DFT results

silicon carbodiimide nitride (Si2CN4) [Aea2], antimony on the carbon site; r2SCAN with HSE06 band edges (remark: an unsure finite-size correction; the carriers may be the host's own; a charge may not be stable; the host's gap may be too narrow; this method missed its lab check); (2-/3-) level relative to the valence band maximum: 5.04 eV; (2-/3-) level's depth below the conduction band minimum: 0.73 eV
CCHCHCHCHC(ads) → CCHCHCCHC(ads) + H(ads) on RuAl(110) with mixed Al/Ru termination; harmonic transition-state theory on RPBE//rev-vdW-DF2; log₁₀ of the forward rate constant k_f (s⁻¹) at 200 °C: 5.6; log₁₀ of the forward rate constant k_f (s⁻¹) at 300 °C: 7.0; log₁₀ of the forward rate constant k_f (s⁻¹) at 400 °C: 7.9; 300 °C reverse rate constant per site at unit coverages, log10(k/s⁻¹): 7.8
W adatom at a close-packed Al(100) step; PBEsol (remark: the same calculation in r2SCAN+rVV10 missed its lab check on metal adatoms; the adatom is metastable, as it's lower once it enters or rearranges the surface); adsorption energy at the step foot, relative to the free atom (negative = bound): -6.207 eV
monoclinic hafnium oxide [P21/c], complex formed by interstitial lithium and titanium on the hafnium site, charge -1, spin 1, about C1 symmetry, nucleus: O with 3 Hf at 2.09 to 2.21 Å and 1 Ti at 2.16 Å, 2.16 Å from the atom with the most spin; HSE06; isotropic ¹⁷O HFCC: 1.12 MHz; uniaxial hyperfine constant b of the oxygen-17 nucleus (A∥ = a + 2b): -1.62 MHz; nuclear quadrupole coupling constant of ¹⁷O: 0.38 MHz; electric field gradient asymmetry parameter: 0.68; Voronoi spin population of the atom: 0.053 electrons; p-projected spin magnetization within the atom's PAW sphere: 0.008 electrons
amorphous In-Ga-Zn-O (In:Ga:Zn = 2:1:2), O atom (bonded to 2 Ga and 2 Zn; 3.10 Å from the defect) at an O vacancy (charge 0; the missing O was bonded to 2 In and 1 Zn; nearest metals In at 1.7 Å, In at 1.9 Å, Zn at 2.0 Å, Zn at 2.9 Å and Ga at 3.6 Å); LAK on r2SCAN geometries (remark: such values missed their lab check; a learned potential made the glass); ¹⁷O QCC (C_Q): -2.12 MHz
oxidation of the Si-Si bond in the silicon cluster model Si(SiH3)F2-SiH3 by H2O2 in aqueous solution, 4 further explicit waters, etchant at 1 mol/L, multistep oxidation; LC-ωPBE-D3(BJ)/SMD//B3LYP-D4 (remark: this method missed its lab check; the change with temperature is unreliable); decadic logarithm of the Eyring–Polanyi rate per bond in s⁻¹ at 80 °C with etchant at 1 mol dm⁻³: 0.4
transition state of fluorine in-diffusion at the silicon-terminated PtSi(011) surface, axes b < a < c, the most weakly bound atom of an adsorbed layer of 10.1 F atoms/nm² (8 per cell), with the others left on the surface, between its most stable site on the surface and that up to 2.37 Å deep; rev-vdW-DF2 (remark: the layer reconstructs the surface, and other reconstructions may be lower; the saddle leads to a state with a displaced host atom; the saddle leads to a state with another adatom moved); lower of the two F vibrational frequencies perpendicular to the path (host atoms fixed): 220 cm-1; F local vibrational mode (LVM) frequency, higher of two normal to the migration path, host frozen: 493 cm-1
disilicon dinitride oxide (Si2N2O), primary N recoil, sinoite structure, axes c < b < a, bonded to 3 Si, 200-atom cell at 0 K, kicked along [0.71 -0.33 1], 32° from pointing at a bonded neighbour, on a line that passes 0.9 Å from the Si atom 1.4 Å ahead, one trajectory after a recoil of 29.7 eV; r2SCAN molecular dynamics; E_kin of the PKA at 2.78 fs: 22.92 eV; E_kin of the PKA at 3.93 fs: 17.46 eV; E_kin of the PKA at 5.16 fs: 14.22 eV; E_kin of the PKA at 8.13 fs: 14.35 eV; E_kin of the PKA at 12.14 fs: 11.85 eV; E_kin of the PKA at 17.37 fs: 9.70 eV
ditantalum silicide (Ta2Si) [I4/mcm], freestanding 1.17 nm thick membrane with (101) surface orientation, made, 18 atomic layers, both faces Ta-terminated and cut 0.34 Å above the next Si layer, 300 K, current along [1-1-1]; RPBE on rescaled r2SCAN geometries (remark: not checked against measurements); width-normalized ballistic conductance: 4.65 G₀/nm; area-normalized ballistic conductance: 0.305 ×10¹⁵ S/m²; ballistic conductance per unit area relative to bulk: 0.687; conductivity relative to bulk at the same constant relaxation time: 0.321
Re at an W site in a-W36Si14N50, mean over sites; PBEsol on r2SCAN geometries (remark: not checked against measurements; a learned potential made the glass); E_sub with μ_Re and μ_W set to the bulk elements: 0.32 eV
the reaction SiH3N(CH3)2* → SiH2N(CH3)2* + H* on Mo/Si-terminated tetragonal MoSi2(110); optB88-vdW//rev-vdW-DF2 (remark: not checked against measurements); ΔE of reaction with adsorbates at infinite separation: -0.10 eV
α-quartz SiO2(10-10) with 7.6 vicinal silanols per nm², etch step (*O)3SiF + HF(g) + NH3(g) → (*O)2SiF2 + *OH + NH3(g) (HF breaking the Si-O back bond, with NH3 as the proton's relay), 1.31 nm² cell; r2SCAN+rVV10 (remark: not checked against measurements; a better way to the gas may need less; the reference surface relaxed to a lower form); desorption energy E_des of the volatile product: 0.45 eV
diamond-cubic germanium [Fd-3m], substitutional platinum, at the measured lattice, charge +1, spin 1/2, about C3v symmetry, nucleus: Ge with 4 Ge at 2.45 Å, 8.05 Å from the atom with the most spin, mean of 3 alike; HSE06 (remark: sensitive to the k-mesh; rough, as it's sensitive to the k-mesh; the isotropic part lacks core polarization); ⁷³Ge principal hyperfine coupling constant of smallest magnitude: -6.41 MHz; ⁷³Ge principal hyperfine coupling constant of intermediate magnitude: -6.58 MHz; largest-magnitude principal value of the ⁷³Ge hyperfine tensor: -7.37 MHz
amorphous In-Ga-Zn oxide (In:Ga:Zn = 1:2:1), Ga atom (bonded to 5 O at 1.90 to 1.99 Å), defect-free, quenched sample 6; HSE06 on r2SCAN geometries (remark: such values missed their lab check; a learned potential made the glass); NQCC C_Q for Ga-71: -13.6 MHz
solid Al(hmds)2(C7H13N)H (C7H13N has SMILES C1CN2CCC1CC2), molecular crystal, space group P-1, 2 formula units per primitive cell, hypothetical packing copied from the Ga analogue; PBE0-D4//rev-vdW-DF2 (remark: the same calculation in rev-vdW-DF2 missed its lab check on differences between like compounds; melting and decomposition are ignored; this method overstates metal-organics' vapor pressures, on average over tenfold); log10 of the vapor pressure in Pa at 25 °C: -4.7; log10 of the vapor pressure in Pa at 200 °C: 3.3; log10 of the vapor pressure in Pa at 250 °C: 4.5; log10 of the vapor pressure in Pa at 300 °C: 5.6; sublimation point at 1 Torr: 436 K
Mo_6 on bare Si(100)-p(2×2) with tilted (buckled) dimers, lowest form found, unreacted with the surface; PBEsol (remark: the same calculation in r2SCAN+rVV10 missed its lab check; an atom lies within the surface; may include a change of the surface itself; the intact adatom is only metastable; rests on an intact structure that is metastable against reacting with the surface; a cluster reacted with the surface in this method; the heaped form may be barely stable, or a saddle; the flat form isn't level); energy gain per atom on clustering of isolated adatoms (positive if clustering is favorable): 0.36 eV; detachment energy of one atom to an isolated adatom: 0.50 eV